Calculated properties

Calculations on Nd:HfO2 in the antipolar Pbca phase, 6.25 cation% Nd, with compensating V_O on 1.56% of O sites (cell and ions relaxed to zero stress, single Hf30Nd2O63 SQS cell) with r2SCAN+rVV10 yield a mean Bader charge of Nd of 2.21 e, a mean Bader charge of Hf of 2.73 e and a mean Bader charge of O of -1.37 e.
Calculations on monoclinic HfO2, space group P21/c, doped with neodymium (6.25% of cation sites) and containing 1.56% compensating oxygen vacancies (coherent with the (001) plane of the polar phase at +2% biaxial strain, in its own most stable orientation, one SQS supercell (Hf30Nd2O63)) with r2SCAN+rVV10 yield a mean Bader charge of Nd of 2.20 e, a mean Bader charge of Hf of 2.72 e and a mean Bader charge of O of -1.36 e.